Calculated properties

crystal & symmetry & case & theory & remark & result \\
\hline
Gd₄PdGa₁₂ & #229 & - & DFT (PBEsol) & doubtful & spin polarisation near the Fermi level -35.80 % \\
Co₃TeO₆ & #146 & Co-site Li (Li_Co) (site 3 of 3), 1 in 12 & DFT (PBEsol) & not the ground state; doubtful & spin polarisation near the Fermi level -67.65 %; net spin moment of the cell 33.98 μB; largest spin moment on one atom 2.596 μB \\
NiO & Fm-3m & - & DFT (PBEsol) & not the ground state; doubtful & spin polarisation near the Fermi level -20.26 % \\
Na₄Zn₂FeCuF₁₂ & #8 & - & DFT (PBEsol) & doubtful & spin polarisation near the Fermi level -93.16 % \\
BaIr & #166 & neutral vacancy on the Ba sublattice (V_Ba), 28-atom cell & DFT (PBEsol) & - & spin polarisation near the Fermi level 5.71 %; largest spin moment on one atom 0.124 μB \\
Rh₂Pd₁₃ & #2 & - & r2SCAN meta-GGA & - & spin polarisation near the Fermi level -37.95 %; largest spin moment on one atom 1.447 μB \\
Sc2V3O8 & C2/m & Cl substituting for O (next to 1 Sc and 2 V), 1 in 16 & r2SCAN meta-GGA & - & spin polarisation near the Fermi level 99.78 %; net spin moment of the cell 11 μB; largest spin moment on one atom 1.590 μB \\
EuHg₃(0001) surface & #194 & 10.1 Å film & DFT (PBEsol) & not the ground state & spin polarisation near the Fermi level 37.35 %; largest spin moment on one atom 6.910 μB \\
FeNi₂GeO₆ & #146 & Ge-site Si (Si_Ge), 1 in 4 & r2SCAN meta-GGA & - & spin polarisation near the Fermi level 96.92 %; net spin moment of the cell 32 μB; largest spin moment on one atom 3.981 μB \\
Co₂ZnGe & #123 & Co-site Cu (Cu_Co), 1 in 16 & BEEF-vdW & - & spin polarisation near the Fermi level 11.58 %; net spin moment of the cell 4.707 μB; largest spin moment on one atom 0.454 μB \\
NdScGe & #139 & - & DFT (PBEsol) & - & spin polarisation near the Fermi level 82.67 %; largest spin moment on one atom 3.436 μB \\
Co₂Hf₃Ge₄ & #12 & Ge-site Ga (Ga_Ge) (3-fold site), 1 in 16 & r2SCAN meta-GGA & - & spin polarisation near the Fermi level -8.09 %; largest spin moment on one atom 0.941 μB \\